Computed values

Task: estimate the rigid-ion Morse (force field) result for monoclinic CaTiGe2O7 (No. 5) (biaxial ε∥ = -0.5%, (001) plane).
Answer: energy relative to the unstrained cell 0.424 meV/atom and mean in-plane stress, positive in tension -1.060 GPa

Q: What does GGA-PBEsol give for trigonal LaPtSbO6 (No. 149) (biaxially strained by -2.4% in the (10-10) plane, cell otherwise fixed)?
A: The energy relative to the unstrained cell is 16.40 meV/atom and the mean in-plane stress, positive in tension is -8.228 GPa.

Task: estimate the r²SCAN result for monoclinic Ba2SrWO6 (No. 12) (biaxial ε∥ = +2.25%, (010) plane).
Answer: energy relative to the unstrained cell 8.994 meV/atom and mean in-plane stress, positive in tension 4.051 GPa

Task: estimate the PET-OMat-S (machine-learned potential) result for Ag5Se2Cl (C2/m) (+1.6% biaxial strain in the (001) plane).
Answer: energy relative to the unstrained cell 2.264 meV/atom and mean in-plane stress, positive in tension 1.054 GPa

Task: estimate the PET-OMat-S (machine-learned potential) result for tetragonal Hg2MgSTe2 (No. 119) (biaxial ε∥ = +0.5%, (110) plane).
Answer: energy relative to the unstrained cell 0.167 meV/atom and mean in-plane stress, positive in tension 0.163 GPa

Task: estimate the PET-MAD-S 1.6 (machine-learned potential) result for coesite (SiO2) (biaxial ε∥ = +1.6%, (010) plane).
Answer: energy relative to the unstrained cell 4.221 meV/atom and mean in-plane stress, positive in tension 3.692 GPa

Task: estimate the r²SCAN result for In3S4 (Cmmm) (-2% uniaxial strain along [010]) (remark: doubtful).
Answer: energy relative to the unstrained cell 2.953 meV/atom

Task: estimate the PET-OMat-S (machine-learned potential) result for tetragonal Sr2FeIr4Ge3 (No. 115) (+1.5% uniaxial strain parallel to [110]).
Answer: energy relative to the unstrained cell 1.590 meV/atom and uniaxial stress, positive in tension 1.810 GPa

Task: estimate the rigid-ion Morse (force field) result for brookite TiO2 (Pbca) (+5.4% shear strain between [001] and [100]).
Answer: energy relative to the unstrained cell 11.40 meV/atom and shear stress 6.224 GPa

Q: What does MACE-MPA-0 (machine-learned potential) give for orthorhombic Sc3InGaN5 (No. 44) (biaxially strained by -4.5% in the (001) plane, cell otherwise fixed)?
A: The energy relative to the unstrained cell is 77.34 meV/atom and the mean in-plane stress, positive in tension is -26.91 GPa.

Q: What does SevenNet-l3i5 (machine-learned potential) give for trigonal Mg2Hg4SSe5 (No. 156) (biaxial ε∥ = -2%, (0001) plane)?
A: The energy relative to the unstrained cell is 5.438 meV/atom and the mean in-plane stress, positive in tension is -1.524 GPa.

Q: What does EAM (force field) give for orthorhombic FePd6Ni2 (No. 69) (biaxial ε∥ = +1.2%, (001) plane)?
A: The energy relative to the unstrained cell is 1.673 meV/atom and the mean in-plane stress, positive in tension is 1.550 GPa.

Q: What does MACE-MPA-0 (machine-learned potential) give for monoclinic Y4SeTe5 (No. 12) (biaxial ε∥ = -1.2%, (010) plane)?
A: The energy relative to the unstrained cell is 2.070 meV/atom and the mean in-plane stress, positive in tension is -0.819 GPa.

Task: estimate the PET-MAD-S 1.6 (machine-learned potential) result for trigonal MgCu7S5Se3 (No. 156) (biaxial ε∥ = +1.5%, (0001) plane).
Answer: energy relative to the unstrained cell 2.947 meV/atom and mean in-plane stress, positive in tension 1.639 GPa

Task: estimate the r²SCAN result for monoclinic Ni2AgCu5 (No. 12) (biaxially strained by +2% in the (010) plane, cell otherwise fixed) (remark: doubtful).
Answer: energy relative to the unstrained cell 10.30 meV/atom and mean in-plane stress, positive in tension 6.565 GPa

Q: What does PET-OMat-S+D3(BJ) (machine-learned potential) give for orthorhombic SrAg2GeS4 (No. 31) (biaxial ε∥ = -1.5%, (100) plane) (remark: doubtful: it relaxed to a cell whose proportions differ from the given one's by over 8%)?
A: The energy relative to the unstrained cell is 1.321 meV/atom and the mean in-plane stress, positive in tension is -0.623 GPa.

Q: What does r²SCAN give for tetragonal HfSi5N8 (No. 82) (biaxial ε∥ = +1%, (001) plane)?
A: The energy relative to the unstrained cell is 1.946 meV/atom and the mean in-plane stress, positive in tension is 3.144 GPa.

Task: estimate the r²SCAN result for hexagonal Ta4SnC2Se (No. 187) (+3% uniaxial strain parallel to [1-100]) (remark: doubtful).
Answer: energy relative to the unstrained cell 6.460 meV/atom

Task: estimate the MACE-MPA-0+D3(BJ) (machine-learned potential) result for triclinic C8H8OS2 (No. 2) (biaxial ε∥ = +0.5%, (001) plane) (remark: doubtful: it relaxed to a cell whose proportions differ from the given one's by over 8%).
Answer: energy relative to the unstrained cell 0.035 meV/atom and mean in-plane stress, positive in tension 0.115 GPa

Q: What does GGA-PBEsol give for monoclinic Mg3P2 (No. 12) (biaxial ε∥ = -1.6%, (001) plane)?
A: The energy relative to the unstrained cell is 4.143 meV/atom and the mean in-plane stress, positive in tension is -2.135 GPa.

Task: estimate the CHGNet 0.3.0 (machine-learned potential) result for La4As2SSe2 (C2/m) (+1% uniaxial strain along [010]).
Answer: energy relative to the unstrained cell 0.389 meV/atom and uniaxial stress, positive in tension 0.397 GPa

Q: What does PBEsol+D3(BJ) give for SiC2N4 (Pn-3m) (+2% biaxial strain in the (001) plane)?
A: The energy relative to the unstrained cell is -0.489 meV/atom and the mean in-plane stress, positive in tension is -0.234 GPa.

Q: What does GGA-PBEsol give for zinc-blende ZnSe (shear strain of +1.2% between the [110] and [001] directions)?
A: The energy relative to the unstrained cell is 0.398 meV/atom and the shear stress is 0.477 GPa.

Task: estimate the r2SCAN+D3(BJ) result for Au2ClF3 (C2) (+3.6% shear strain between [001] and [010]).
Answer: energy relative to the unstrained cell -0.756 meV/atom and shear stress -0.079 GPa